We ran DFT-r2SCAN on SnHgAg2S2Se2 (space group P1, #1) and found that its volume is 26 Å³/atom.
We ran vdW-DF3-opt1 on As3Se4 (space group R-3m, #166) and found that its volume is 22 Å³/atom.
We ran PET-OMAD-S (machine-learned potential) on NbTaTi2Se8 (space group Cm, #8) and found that its volume is 24 Å³/atom.
When SnInCuTeSe3 (space group P1, #1) is calculated with DFT-PBEsol, the volume is 27 Å³/atom.